compound & symmetry & case & theory & volume [Å³/atom] \\
\hline
LiBaAs & No. 63 & - & PBEsol & 30.7 \\
NiCoFe$_{2}$ & No. 47 & - & SevenNet-l3i5 (machine-learned potential) & 11.4 \\
PbSe2 & I4/mcm & - & PBEsol & 26.2 \\
CuMgAg$_{2}$Sc$_{4}$ & No. 38 & m/n superlattice, m = 1, n = 1 & MACE-MPA-0 (machine-learned potential) & 20.1 \\
TiCo₂AsP & P-3m1, trigonal & superlattice period 2 + 2 & PBEsol & 13.4 \\
Y$_{6}$AsPTe$_{4}$ & No. 11 & m/n superlattice, m = 2, n = 2 & r2SCAN & 27.4 \\
Ca$_{2}$SiGeO$_{6}$ & No. 166 & m/n superlattice, m = 2, n = 2 & r2SCAN & 9.7 \\
Mg2La3Ga & Cmmm & - & SevenNet-l3i5 (machine-learned potential) & 29.8 \\